r²SCAN gives Ba3CaGa3 intermetallic (#194) a plasma frequency of 1.82 eV, a rms Fermi velocity of 2.68 ×10⁵ m/s, a resistivity times mean free path of 42.1 ×10⁻¹⁶ Ω m², a lowest plasma frequency of 1.66 eV, a highest plasma frequency of 1.89 eV and a resistivity times mean free path along best axis of 38.4 ×10⁻¹⁶ Ω m².